Relaxed structures from a DFT study of the etch step (*O)SiF3 + ClF3(g) → *OClF2 + SiF4(g) (ClF3 breaking the last Si-O back bond; once the site has reacted with 1 HF) on α-quartz SiO2(0001) with 9.7 geminal silanols per nm²

They can include metastable forms, forms that only their symmetry keeps from distorting, and reference structures, such as a clean host or a free molecule. Many lattices were held, and may come from another functional. Learned potentials proposed many of the starting structures, and made any amorphous part.

A slab (1 Cl, 6 F, 27 H, 82 O and 35 Si atoms), relaxed in r2SCAN+rVV10 with the first 56 atoms held:
151
Lattice="12.8783 0 0 -6.4392 11.153 0 0 0 27.5" pbc="T T F"
O 4.898 0.035 6
H 0.004 0.703 6.009
O 0.299 1.628 6
H 8.283 2.296 6.009
O 8.578 3.221 6
H 3.683 3.89 6.009
O 3.978 4.815 6
H -0.916 5.483 6.009
O -0.621 6.408 6
H 7.363 7.076 6.009
O 7.658 8.001 6
H 2.764 8.669 6.009
O 3.058 9.595 6
H -1.836 10.263 6.009
H 6.634 0.006 6.192
H 2.035 1.599 6.192
H 10.314 3.192 6.192
H 5.714 4.786 6.192
H 1.115 6.379 6.192
H -3.484 7.972 6.192
H 4.794 9.565 6.192
O 7.541 0.274 6.441
O 2.942 1.867 6.441
O -1.658 3.46 6.441
O 6.621 5.053 6.441
O 2.022 6.647 6.441
O -2.578 8.24 6.441
O 5.701 9.833 6.441
Si 4.106 0.968 7.098
Si -0.493 2.562 7.098
Si 7.786 4.155 7.098
Si 3.187 5.748 7.098
Si -1.413 7.341 7.098
Si 6.866 8.935 7.098
Si 2.267 10.528 7.098
O 9.677 0.513 7.697
O 5.077 2.107 7.697
O 0.478 3.7 7.697
O 8.757 5.293 7.697
O 4.157 6.887 7.697
O -0.442 8.48 7.697
O -5.042 10.073 7.697
O -0.869 1.538 8.291
O 7.41 3.131 8.291
O 2.81 4.724 8.291
O -1.789 6.317 8.291
O 6.49 7.911 8.291
O 1.891 9.504 8.291
O -2.709 11.097 8.291
Si 10.744 0.739 8.89
Si 6.144 2.333 8.89
Si 1.545 3.926 8.89
Si -3.054 5.519 8.89
Si 5.225 7.113 8.89
Si 0.625 8.706 8.89
Si -3.974 10.299 8.89
O 6.629 0.912 9.474
O 2.061 2.538 9.547
O 10.326 4.102 9.468
O 5.686 5.693 9.495
O 1.104 7.304 9.527
O -3.481 8.886 9.479
O 4.804 10.469 9.459
O 10.029 1.558 10.073
O 5.472 3.158 10.104
O 0.846 4.774 10.079
O 9.143 6.381 10.099
O 4.486 7.928 10.064
O -0.076 9.548 10.086
O -4.645 11.148 10.091
Si 9.964 3.058 10.646
Si 4.42 9.429 10.633
Si 1.758 1.474 10.734
Si 5.403 4.654 10.701
Si 0.839 6.251 10.726
Si -3.74 7.883 10.719
Si -0.127 11.045 10.686
O 8.478 3.311 11.202
O 2.935 9.701 11.196
O 4.859 0.152 11.335
O 0.263 1.715 11.315
O 3.943 4.811 11.37
O -0.591 6.469 11.443
O 7.732 8.229 11.445
O -1.842 3.24 11.838
O 6.524 4.921 11.836
O -2.569 8.103 11.81
O 5.47 9.589 11.833
O 7.404 0.114 11.858
O 1.976 6.436 11.865
O 2.828 1.63 11.952
Si -0.498 2.599 12.431
Si 7.837 4.18 12.405
Si 2.316 10.585 12.402
Si 3.243 5.691 12.531
Si -1.329 7.392 12.546
Si 6.839 9.069 12.5
Si 4.161 0.939 12.565
O 9.822 0.539 12.883
O 0.477 3.78 12.929
O 8.937 5.243 12.924
O -5.258 10.412 13.004
O 4.31 6.749 13.093
O 5.152 2.015 13.232
O -0.307 8.481 13.166
H -5.876 11.04 13.408
O 7.457 3.24 13.639
O -0.837 1.667 13.723
O 2.011 9.648 13.679
O -2.625 11 13.722
O 2.759 4.766 13.779
O -1.858 6.539 13.814
O 6.462 8.132 13.76
Si 10.732 0.806 14.203
Si 1.395 4.044 14.231
Si -3.053 5.536 14.249
Si 5.257 7.217 14.317
Si 0.806 8.784 14.311
Si 6.259 2.416 14.37
F -3.81 8.753 14.37
Si -3.402 10.214 14.846
O 4.98 10.665 14.847
O 1.818 2.626 14.935
O -2.266 4.279 14.887
O 1.542 7.481 14.924
O 7.093 1.167 14.981
H 1.112 1.99 15.107
H 10.208 3.405 15.098
O 5.971 5.951 15.051
H 4.559 9.82 15.106
H 8.888 1.541 15.234
O 9.855 1.725 15.227
O 0.566 5.016 15.246
H 6.937 6.008 15.199
H 1.08 6.645 15.157
H 6.736 0.302 15.266
H -0.394 4.836 15.283
H -4.083 7.178 15.301
H 3.377 7.843 15.331
O 4.326 8.079 15.34
H 5.628 4.306 15.374
O 8.831 6.214 15.361
O 5.609 3.338 15.511
O 0.165 9.739 15.466
F -4.623 10.927 15.531
H -0.695 9.543 15.859
F -2.441 9.783 16.039
F 4.129 1.167 16.208
Cl 3.252 2.528 16.958
F 2.443 3.829 17.742
F 4.282 2.432 18.199

A slab (1 Cl, 6 F, 27 H, 82 O and 35 Si atoms), relaxed in r2SCAN+rVV10 with the first 56 atoms held:
151
Lattice="12.8783 0 0 -6.4392 11.153 0 0 0 27.5" pbc="T T F"
O 4.898 0.035 6
H 0.004 0.703 6.009
O 0.299 1.628 6
H 8.283 2.296 6.009
O 8.578 3.221 6
H 3.683 3.89 6.009
O 3.978 4.815 6
H -0.916 5.483 6.009
O -0.621 6.408 6
H 7.363 7.076 6.009
O 7.658 8.001 6
H 2.764 8.669 6.009
O 3.058 9.595 6
H -1.836 10.263 6.009
H 6.634 0.006 6.192
H 2.035 1.599 6.192
H 10.314 3.192 6.192
H 5.714 4.786 6.192
H 1.115 6.379 6.192
H -3.484 7.972 6.192
H 4.794 9.565 6.192
O 7.541 0.274 6.441
O 2.942 1.867 6.441
O -1.658 3.46 6.441
O 6.621 5.053 6.441
O 2.022 6.647 6.441
O -2.578 8.24 6.441
O 5.701 9.833 6.441
Si 4.106 0.968 7.098
Si -0.493 2.562 7.098
Si 7.786 4.155 7.098
Si 3.187 5.748 7.098
Si -1.413 7.341 7.098
Si 6.866 8.935 7.098
Si 2.267 10.528 7.098
O 9.677 0.513 7.697
O 5.077 2.107 7.697
O 0.478 3.7 7.697
O 8.757 5.293 7.697
O 4.157 6.887 7.697
O -0.442 8.48 7.697
O -5.042 10.073 7.697
O -0.869 1.538 8.291
O 7.41 3.131 8.291
O 2.81 4.724 8.291
O -1.789 6.317 8.291
O 6.49 7.911 8.291
O 1.891 9.504 8.291
O -2.709 11.097 8.291
Si 10.744 0.739 8.89
Si 6.144 2.333 8.89
Si 1.545 3.926 8.89
Si -3.054 5.519 8.89
Si 5.225 7.113 8.89
Si 0.625 8.706 8.89
Si -3.974 10.299 8.89
O 6.645 0.913 9.462
O 10.306 4.098 9.47
O 5.68 5.694 9.499
O 1.111 7.305 9.525
O -3.474 8.885 9.469
O 4.811 10.474 9.467
O 2.059 2.541 9.558
O 4.463 7.928 10.048
O 10.021 1.559 10.071
O 5.476 3.159 10.106
O 0.846 4.78 10.077
O 9.145 6.383 10.098
O -0.066 9.549 10.088
O -4.651 11.146 10.088
Si 4.411 9.423 10.629
Si 1.755 1.467 10.743
Si 9.95 3.056 10.65
Si 5.407 4.653 10.705
Si 0.841 6.256 10.725
Si -3.743 7.889 10.712
Si -0.12 11.05 10.675
O 8.474 3.299 11.241
O 2.924 9.719 11.178
O 4.857 0.159 11.291
O 0.256 1.725 11.309
O 3.951 4.806 11.39
O -0.587 6.485 11.441
O 7.722 8.242 11.416
O -1.847 3.252 11.832
O 6.532 4.932 11.833
O -2.577 8.111 11.807
O 5.437 9.535 11.849
O 7.404 0.131 11.857
O 1.982 6.436 11.865
O 2.823 1.609 11.964
Si -0.503 2.612 12.416
Si 7.833 4.193 12.429
Si 2.325 10.608 12.387
Si 3.251 5.701 12.538
Si -1.326 7.418 12.537
Si 6.842 9.072 12.492
Si 4.162 0.896 12.552
O 9.841 0.556 12.87
O 0.475 3.802 12.902
O 8.939 5.248 12.946
O -5.297 10.429 12.971
O 4.319 6.748 13.112
O -0.285 8.501 13.137
O 5.155 1.992 13.2
O -0.844 1.735 13.746
O 7.416 3.285 13.68
O 2.027 9.676 13.671
H -5.816 10.863 13.664
O -2.588 10.912 13.663
O 2.743 4.788 13.797
O -1.843 6.565 13.81
O 6.498 8.121 13.758
Si 10.736 0.843 14.198
Si 1.354 4.103 14.21
Si -3.068 5.61 14.267
Si 5.282 7.228 14.322
Si 0.818 8.807 14.285
Si 6.223 2.414 14.359
F -3.714 8.964 14.643
O 1.552 7.506 14.908
O 5.007 10.714 14.85
O 7.072 1.188 14.996
H 1.014 1.998 14.971
O 1.72 2.665 14.955
O -2.303 4.364 14.965
H 10.183 3.477 15.123
O 5.972 5.961 15.081
H 1.071 6.682 15.138
H 4.599 9.858 15.092
Si -3.215 10.458 15.074
H 6.744 0.295 15.231
H 8.873 1.563 15.215
O 9.838 1.754 15.212
O 0.525 5.059 15.232
H 6.937 6.045 15.231
H -4.057 7.329 15.245
H -0.439 4.883 15.266
O 8.818 6.359 15.326
H 3.403 7.891 15.313
O 4.352 8.12 15.327
H 5.579 4.273 15.396
O 0.18 9.759 15.445
O 5.496 3.303 15.493
F -4.624 11.022 15.57
F 3.945 0.965 15.738
H -0.648 9.534 15.892
F -2.315 9.861 16.274
Cl 2.996 2.345 16.791
F 2.189 3.509 17.658
F 3.986 2.007 18.028

A slab (1 Cl, 6 F, 27 H, 82 O and 35 Si atoms), relaxed in r2SCAN+rVV10 with the first 56 atoms held:
151
Lattice="12.8783 0 0 -6.4392 11.153 0 0 0 27.5" pbc="T T F"
O 4.898 0.035 6
H 0.004 0.703 6.009
O 0.299 1.628 6
H 8.283 2.296 6.009
O 8.578 3.221 6
H 3.683 3.89 6.009
O 3.978 4.815 6
H -0.916 5.483 6.009
O -0.621 6.408 6
H 7.363 7.076 6.009
O 7.658 8.001 6
H 2.764 8.669 6.009
O 3.058 9.595 6
H -1.836 10.263 6.009
H 6.634 0.006 6.192
H 2.035 1.599 6.192
H 10.314 3.192 6.192
H 5.714 4.786 6.192
H 1.115 6.379 6.192
H -3.484 7.972 6.192
H 4.794 9.565 6.192
O 7.541 0.274 6.441
O 2.942 1.867 6.441
O -1.658 3.46 6.441
O 6.621 5.053 6.441
O 2.022 6.647 6.441
O -2.578 8.24 6.441
O 5.701 9.833 6.441
Si 4.106 0.968 7.098
Si -0.493 2.562 7.098
Si 7.786 4.155 7.098
Si 3.187 5.748 7.098
Si -1.413 7.341 7.098
Si 6.866 8.935 7.098
Si 2.267 10.528 7.098
O 9.677 0.513 7.697
O 5.077 2.107 7.697
O 0.478 3.7 7.697
O 8.757 5.293 7.697
O 4.157 6.887 7.697
O -0.442 8.48 7.697
O -5.042 10.073 7.697
O -0.869 1.538 8.291
O 7.41 3.131 8.291
O 2.81 4.724 8.291
O -1.789 6.317 8.291
O 6.49 7.911 8.291
O 1.891 9.504 8.291
O -2.709 11.097 8.291
Si 10.744 0.739 8.89
Si 6.144 2.333 8.89
Si 1.545 3.926 8.89
Si -3.054 5.519 8.89
Si 5.225 7.113 8.89
Si 0.625 8.706 8.89
Si -3.974 10.299 8.89
O 4.826 10.469 9.437
O 6.588 0.907 9.496
O 10.322 4.096 9.457
O 5.68 5.697 9.502
O 1.107 7.3 9.51
O -3.483 8.882 9.473
O 2.064 2.55 9.575
O 4.464 7.933 10.048
O 1.794 0.003 10.077
O 10.047 1.565 10.085
O 5.473 3.167 10.102
O 0.835 4.78 10.075
O 9.158 6.366 10.105
O -0.07 9.542 10.094
Si 4.417 9.436 10.609
Si 9.997 3.07 10.659
Si 5.408 4.657 10.708
Si 0.822 6.26 10.713
Si -3.765 7.872 10.703
Si -0.149 11.032 10.71
Si 1.766 1.465 10.751
O 2.933 9.766 11.137
O 0.271 1.702 11.332
O 8.527 3.327 11.26
O 7.655 8.138 11.347
O 4.84 0.071 11.394
O 3.952 4.813 11.397
O -0.608 6.505 11.427
O -1.779 3.289 11.821
O 6.541 4.926 11.83
O 1.967 6.449 11.846
O -2.623 8.121 11.825
O 5.444 9.568 11.829
O 7.397 0.135 11.866
O 2.83 1.598 11.98
Si -0.476 2.591 12.446
Si 7.853 4.212 12.433
Si 6.839 9.028 12.429
Si 2.34 10.632 12.366
Si 3.248 5.741 12.517
Si -1.334 7.451 12.525
Si 4.138 0.868 12.62
O -5.131 10.3 12.805
O 9.822 0.595 12.873
O 0.561 3.723 12.965
O 8.923 5.289 12.979
O 4.322 6.797 13.059
O -0.273 8.531 13.096
O 5.162 1.973 13.215
H -5.483 10.853 13.518
O 2.077 9.656 13.622
O 7.432 3.286 13.67
O 6.484 8.134 13.726
O -0.864 1.728 13.752
O 2.75 4.879 13.814
O -1.843 6.615 13.812
O -2.651 11.028 13.849
Si 10.714 0.863 14.213
Si 0.835 8.843 14.244
Si 6.241 2.424 14.349
Si 1.382 4.172 14.26
Si -3.077 5.682 14.285
Si 5.267 7.249 14.293
H 1.633 1.895 14.948
O 1.546 7.537 14.889
O 4.917 10.72 14.891
F 1.693 0.437 15.004
O -2.323 4.441 15.006
O 5.966 5.973 15.039
O 7.051 1.225 15.066
H 10.181 3.538 15.13
H 1.037 6.738 15.138
H 4.506 9.86 15.098
H 6.789 0.281 15.196
H 8.872 1.622 15.243
O 9.832 1.821 15.204
O 1.8 2.856 15.186
O 0.493 5.132 15.219
H 6.927 6.084 15.197
Si -3.411 10.504 15.19
H 5.584 4.316 15.336
H -0.466 4.926 15.252
O 8.806 6.455 15.323
H -4.069 7.425 15.349
H 3.372 7.879 15.272
O 4.324 8.098 15.318
F -4.512 9.336 15.348
O 5.487 3.345 15.45
O 0.202 9.817 15.382
F -2.264 9.351 15.567
H -0.738 9.642 15.6
F 3.447 0.221 16.521
Cl 3.134 2.597 16.758
F 3.103 4.192 16.86
F 4.168 2.463 18.008

A slab (1 Cl, 6 F, 27 H, 82 O and 35 Si atoms), relaxed in r2SCAN+rVV10 with the first 56 atoms held:
151
Lattice="12.8783 0 0 -6.4392 11.153 0 0 0 27.5" pbc="T T F"
O 4.898 0.035 6
H 0.004 0.703 6.009
O 0.299 1.628 6
H 8.283 2.296 6.009
O 8.578 3.221 6
H 3.683 3.89 6.009
O 3.978 4.815 6
H -0.916 5.483 6.009
O -0.621 6.408 6
H 7.363 7.076 6.009
O 7.658 8.001 6
H 2.764 8.669 6.009
O 3.058 9.595 6
H -1.836 10.263 6.009
H 6.634 0.006 6.192
H 2.035 1.599 6.192
H 10.314 3.192 6.192
H 5.714 4.786 6.192
H 1.115 6.379 6.192
H -3.484 7.972 6.192
H 4.794 9.565 6.192
O 7.541 0.274 6.441
O 2.942 1.867 6.441
O -1.658 3.46 6.441
O 6.621 5.053 6.441
O 2.022 6.647 6.441
O -2.578 8.24 6.441
O 5.701 9.833 6.441
Si 4.106 0.968 7.098
Si -0.493 2.562 7.098
Si 7.786 4.155 7.098
Si 3.187 5.748 7.098
Si -1.413 7.341 7.098
Si 6.866 8.935 7.098
Si 2.267 10.528 7.098
O 9.677 0.513 7.697
O 5.077 2.107 7.697
O 0.478 3.7 7.697
O 8.757 5.293 7.697
O 4.157 6.887 7.697
O -0.442 8.48 7.697
O -5.042 10.073 7.697
O -0.869 1.538 8.291
O 7.41 3.131 8.291
O 2.81 4.724 8.291
O -1.789 6.317 8.291
O 6.49 7.911 8.291
O 1.891 9.504 8.291
O -2.709 11.097 8.291
Si 10.744 0.739 8.89
Si 6.144 2.333 8.89
Si 1.545 3.926 8.89
Si -3.054 5.519 8.89
Si 5.225 7.113 8.89
Si 0.625 8.706 8.89
Si -3.974 10.299 8.89
O 4.826 10.469 9.438
O 6.589 0.908 9.496
O 10.322 4.097 9.458
O 5.681 5.697 9.503
O 1.108 7.299 9.508
O -3.483 8.882 9.474
O 2.064 2.55 9.574
O 4.463 7.932 10.047
O 1.794 0.003 10.077
O 10.047 1.565 10.085
O 5.473 3.167 10.102
O 0.836 4.78 10.076
O 9.158 6.366 10.105
O -0.07 9.541 10.094
Si 4.416 9.436 10.609
Si 9.997 3.069 10.659
Si 5.408 4.657 10.708
Si 0.822 6.26 10.711
Si -3.765 7.873 10.703
Si -0.148 11.032 10.709
Si 1.767 1.466 10.751
O 2.932 9.766 11.138
O 0.273 1.705 11.333
O 8.526 3.325 11.259
O 7.655 8.139 11.349
O 4.84 0.07 11.39
O 3.952 4.815 11.396
O -0.609 6.507 11.424
O -1.779 3.289 11.822
O 6.541 4.926 11.83
O 1.965 6.45 11.846
O -2.624 8.121 11.827
O 5.442 9.568 11.829
O 7.397 0.135 11.866
O 2.831 1.598 11.98
Si -0.476 2.592 12.447
Si 7.853 4.211 12.433
Si 6.837 9.029 12.429
Si 2.339 10.631 12.367
Si 3.247 5.743 12.516
Si -1.334 7.451 12.525
Si 4.139 0.865 12.618
O -5.136 10.302 12.808
O 9.821 0.594 12.875
O 0.559 3.724 12.967
O 8.925 5.286 12.979
O 4.319 6.801 13.057
O -0.274 8.53 13.096
O 5.164 1.967 13.215
H -5.494 10.856 13.516
O 2.076 9.655 13.624
O 7.431 3.285 13.67
O 6.483 8.132 13.726
O -0.863 1.724 13.751
O 2.75 4.881 13.813
O -1.841 6.611 13.81
O -2.65 11.02 13.842
Si 10.713 0.862 14.215
Si 0.834 8.843 14.245
Si 6.241 2.422 14.349
Si 1.383 4.174 14.26
Si -3.074 5.679 14.285
Si 5.267 7.246 14.292
H 1.63 1.9 14.935
O 1.545 7.54 14.894
O 4.916 10.719 14.893
F 1.704 0.431 15.011
O -2.319 4.44 15.007
O 5.967 5.967 15.03
O 7.054 1.226 15.069
H 10.184 3.538 15.135
H 1.035 6.74 15.144
H 4.503 9.862 15.107
H 6.793 0.282 15.202
H 8.874 1.624 15.247
O 9.834 1.823 15.205
O 1.803 2.855 15.181
O 0.496 5.132 15.224
H 6.928 6.075 15.19
Si -3.409 10.489 15.181
H 5.58 4.312 15.332
H -0.463 4.925 15.259
O 8.806 6.451 15.322
H -4.073 7.421 15.347
H 3.375 7.876 15.275
O 4.327 8.091 15.324
F -4.517 9.328 15.345
O 5.483 3.342 15.448
O 0.196 9.819 15.381
F -2.267 9.324 15.538
H -0.745 9.639 15.592
F 3.467 0.192 16.516
Cl 3.141 2.557 16.753
F 3.112 4.149 16.889
F 4.171 2.394 18.001

A slab (1 Cl, 6 F, 27 H, 82 O and 35 Si atoms), relaxed in r2SCAN+rVV10 with the first 56 atoms held:
151
Lattice="12.8783 0 0 -6.4392 11.153 0 0 0 27.5" pbc="T T F"
O 4.898 0.035 6
H 0.004 0.703 6.009
O 0.299 1.628 6
H 8.283 2.296 6.009
O 8.578 3.221 6
H 3.683 3.89 6.009
O 3.978 4.815 6
H -0.916 5.483 6.009
O -0.621 6.408 6
H 7.363 7.076 6.009
O 7.658 8.001 6
H 2.764 8.669 6.009
O 3.058 9.595 6
H -1.836 10.263 6.009
H 6.634 0.006 6.192
H 2.035 1.599 6.192
H 10.314 3.192 6.192
H 5.714 4.786 6.192
H 1.115 6.379 6.192
H -3.484 7.972 6.192
H 4.794 9.565 6.192
O 7.541 0.274 6.441
O 2.942 1.867 6.441
O -1.658 3.46 6.441
O 6.621 5.053 6.441
O 2.022 6.647 6.441
O -2.578 8.24 6.441
O 5.701 9.833 6.441
Si 4.106 0.968 7.098
Si -0.493 2.562 7.098
Si 7.786 4.155 7.098
Si 3.187 5.748 7.098
Si -1.413 7.341 7.098
Si 6.866 8.935 7.098
Si 2.267 10.528 7.098
O 9.677 0.513 7.697
O 5.077 2.107 7.697
O 0.478 3.7 7.697
O 8.757 5.293 7.697
O 4.157 6.887 7.697
O -0.442 8.48 7.697
O -5.042 10.073 7.697
O -0.869 1.538 8.291
O 7.41 3.131 8.291
O 2.81 4.724 8.291
O -1.789 6.317 8.291
O 6.49 7.911 8.291
O 1.891 9.504 8.291
O -2.709 11.097 8.291
Si 10.744 0.739 8.89
Si 6.144 2.333 8.89
Si 1.545 3.926 8.89
Si -3.054 5.519 8.89
Si 5.225 7.113 8.89
Si 0.625 8.706 8.89
Si -3.974 10.299 8.89
O -3.478 8.87 9.421
O 6.615 0.911 9.481
O 2.049 2.517 9.506
O 10.303 4.095 9.464
O 5.661 5.686 9.496
O 1.1 7.294 9.517
O 4.82 10.49 9.501
O 10.013 1.562 10.067
O 5.472 3.158 10.104
O 0.872 4.759 10.093
O 9.14 6.378 10.096
O 4.54 7.945 10.09
O -0.053 9.545 10.092
O -4.636 11.13 10.113
Si 9.947 3.059 10.648
Si 1.77 1.479 10.717
Si 5.399 4.647 10.707
Si 0.857 6.243 10.722
Si -3.658 7.889 10.685
Si 4.506 9.439 10.688
Si -0.123 11.039 10.698
O 0.278 1.72 11.317
O 8.48 3.31 11.254
O 3.039 9.682 11.309
O 4.866 0.099 11.358
O 3.948 4.785 11.406
O -0.552 6.395 11.472
O 7.875 8.289 11.489
O -2.407 8.11 11.654
O 7.455 0.118 11.829
O -1.835 3.255 11.816
O 6.523 4.933 11.832
O 2.006 6.449 11.845
O 5.622 9.599 11.847
O 2.856 1.668 11.901
Si -0.494 2.621 12.407
Si 7.825 4.202 12.436
Si 2.35 10.614 12.437
Si 3.241 5.69 12.538
Si -1.278 7.384 12.527
Si 4.112 0.868 12.581
Si 6.921 8.976 12.572
O 9.856 0.582 12.906
O 0.48 3.811 12.902
O 8.905 5.274 12.961
O 4.29 6.731 13.14
O -0.21 8.442 13.114
O 5.166 1.93 13.214
O -5.308 10.262 13.428
O -0.827 1.761 13.743
O 7.404 3.287 13.684
O 6.512 7.918 13.704
O -2.841 11.037 13.709
O 2.716 4.81 13.813
O -1.846 6.541 13.777
O 2 9.746 13.751
F -3.386 8.693 13.961
H -6.064 10.604 13.971
Si 10.784 0.847 14.212
Si 1.297 4.193 14.222
Si 6.25 2.358 14.345
Si -3.093 5.642 14.277
Si 0.776 8.86 14.327
Si 5.259 7.158 14.355
H 1.159 1.96 14.821
Si -3.761 10.082 14.756
O 5.132 10.701 14.769
O 7.12 1.147 14.979
O -2.318 4.384 14.958
O 1.559 7.627 15.036
O 1.577 2.799 15.088
H 4.735 9.858 15.083
H 6.77 0.253 15.205
H 10.164 3.519 15.178
O 0.472 5.19 15.195
O 5.877 5.882 15.16
H 8.93 1.491 15.274
O 9.897 1.671 15.299
H -0.488 4.999 15.253
H 6.839 5.948 15.328
H 1.081 6.8 15.252
H -4.183 7.31 15.333
H 3.43 7.985 15.32
O 4.394 8.153 15.32
F 1.956 0.347 15.445
H 5.505 4.156 15.442
O 8.802 6.343 15.369
O -0.018 9.794 15.393
O 5.488 3.181 15.513
H -0.985 9.734 15.546
F -4.832 9.222 15.689
F -2.566 10.012 15.907
Cl 2.983 2.071 16.478
F 3.202 3.591 16.964
F 4.039 1.431 17.534

A slab (1 Cl, 6 F, 27 H, 82 O and 35 Si atoms), relaxed in r2SCAN+rVV10 with the first 56 atoms held:
151
Lattice="12.8783 0 0 -6.4392 11.153 0 0 0 27.5" pbc="T T F"
O 4.898 0.035 6
H 0.004 0.703 6.009
O 0.299 1.628 6
H 8.283 2.296 6.009
O 8.578 3.221 6
H 3.683 3.89 6.009
O 3.978 4.815 6
H -0.916 5.483 6.009
O -0.621 6.408 6
H 7.363 7.076 6.009
O 7.658 8.001 6
H 2.764 8.669 6.009
O 3.058 9.595 6
H -1.836 10.263 6.009
H 6.634 0.006 6.192
H 2.035 1.599 6.192
H 10.314 3.192 6.192
H 5.714 4.786 6.192
H 1.115 6.379 6.192
H -3.484 7.972 6.192
H 4.794 9.565 6.192
O 7.541 0.274 6.441
O 2.942 1.867 6.441
O -1.658 3.46 6.441
O 6.621 5.053 6.441
O 2.022 6.647 6.441
O -2.578 8.24 6.441
O 5.701 9.833 6.441
Si 4.106 0.968 7.098
Si -0.493 2.562 7.098
Si 7.786 4.155 7.098
Si 3.187 5.748 7.098
Si -1.413 7.341 7.098
Si 6.866 8.935 7.098
Si 2.267 10.528 7.098
O 9.677 0.513 7.697
O 5.077 2.107 7.697
O 0.478 3.7 7.697
O 8.757 5.293 7.697
O 4.157 6.887 7.697
O -0.442 8.48 7.697
O -5.042 10.073 7.697
O -0.869 1.538 8.291
O 7.41 3.131 8.291
O 2.81 4.724 8.291
O -1.789 6.317 8.291
O 6.49 7.911 8.291
O 1.891 9.504 8.291
O -2.709 11.097 8.291
Si 10.744 0.739 8.89
Si 6.144 2.333 8.89
Si 1.545 3.926 8.89
Si -3.054 5.519 8.89
Si 5.225 7.113 8.89
Si 0.625 8.706 8.89
Si -3.974 10.299 8.89
O 10.375 4.104 9.431
O -3.5 8.858 9.408
O 6.53 0.91 9.54
O 2.062 2.518 9.499
O 5.674 5.692 9.493
O 1.097 7.302 9.536
O 4.798 10.472 9.46
O 10.03 1.565 10.069
O 5.484 3.176 10.1
O 0.879 4.758 10.095
O 9.118 6.358 10.086
O 4.549 7.942 10.098
O -0.075 9.554 10.091
O -4.594 11.134 10.131
Si 10.01 3.075 10.618
Si 1.821 1.487 10.723
Si 5.424 4.66 10.712
Si 0.871 6.237 10.736
Si -3.663 7.869 10.669
Si 4.514 9.445 10.672
Si -0.138 11.023 10.764
O 8.533 3.397 11.154
O 0.338 1.705 11.345
O 3.069 9.674 11.34
O 3.98 4.791 11.42
O -0.533 6.372 11.499
O 7.879 8.237 11.498
O 4.912 0.05 11.598
O -2.386 8.084 11.597
O 7.499 0.119 11.823
O -1.787 3.238 11.803
O 6.558 4.955 11.829
O 5.675 9.678 11.77
O 2.94 1.711 11.875
O 2.028 6.437 11.851
Si -0.452 2.61 12.42
Si 7.924 4.284 12.357
Si -1.252 7.416 12.504
Si 6.937 9.027 12.52
Si 2.381 10.62 12.458
Si 3.262 5.686 12.554
Si 4.185 1.035 12.681
O 9.867 0.605 12.915
O 0.515 3.801 12.915
O 8.995 5.377 12.86
O -0.169 8.489 13.032
O 5.28 2.12 13.195
O 4.304 6.737 13.151
O -5.162 10.308 13.258
O 7.63 3.323 13.603
O -0.787 1.73 13.743
O 6.452 8.056 13.686
H -5.847 10.858 13.689
O 2.753 4.79 13.822
O -1.825 6.658 13.809
F -3.01 9.158 13.778
O 2.014 9.755 13.773
O 3.574 0.397 14.067
Si 10.796 0.856 14.227
Si 1.356 4.124 14.241
Si -3.055 5.695 14.227
Si 6.436 2.49 14.299
Si 0.754 8.888 14.301
Si 5.26 7.222 14.356
Si -3.764 10.175 14.803
O 5.075 10.69 14.791
O 7.218 1.202 14.896
O -2.281 4.42 14.872
H 1.174 1.931 15.042
O 1.75 2.717 15.026
O 1.47 7.635 15.042
H 6.804 0.342 15.135
H 10.196 3.557 15.102
O 5.986 6 15.146
H 4.658 9.863 15.107
H -0.459 4.917 15.238
O 0.506 5.092 15.227
H 1.007 6.793 15.227
H 8.977 1.557 15.284
O 9.941 1.748 15.288
H 6.959 6.092 15.256
O 8.797 6.364 15.294
H -4.17 7.341 15.34
H 3.39 7.958 15.331
O 4.348 8.144 15.344
O -0.065 9.868 15.311
H 5.773 4.359 15.368
F -4.664 8.93 15.436
F 1.605 0.111 15.458
O 5.81 3.385 15.481
H -1.006 9.758 15.546
Cl 3.56 1.899 15.858
F -2.669 10.096 16.027
F 4.865 1.217 16.539
F 3.43 3.03 17.03
